DFT results

PET-OMAD-S+D3(BJ) (machine-learned potential) run on C4H7BrINS2 [Cc] finished: min. optical phonon freq. at Γ (imag. as negative) = -42.69 cm^-1
DFT-PBEsol run on Cd4S2SeTe [P-4m2, No. 115] finished: θD from elastic constants = 189.8 K
vdW-DF-C09 run on sodium lutetium telluride NaLuTe2 [R-3m, No. 166] finished: bulk elastic modulus = 32 GPa
DFT-PBEsol run on B3NP2 [P3m1, No. 156] finished: volume per atom = 9.7 Å³ per atom
DFT-r2SCAN run on Cd4SnSiO8 [P3m1] finished: ΔHf = -1.68 eV/atom
PET-OMat-S (machine-learned potential) run on BaLa4Y4 [I4/mmm] (remark: without LO-TO splitting) finished: highest Γ-point phonon frequency = 109 cm^-1
DFT-PBEsol run on TaYSrBaO6 [I-4, No. 82] (remark: doubtful) finished: hole effective mass (harmonic mean over directions) = 3.510 m_0
DFT-r2SCAN run on Al4In2P3Sb3 [P3m1, No. 156], -2% (0001) biaxial strain finished: strain energy = 9.227 meV per atom, mean in-plane stress (negative in compression) = -2.858 GPa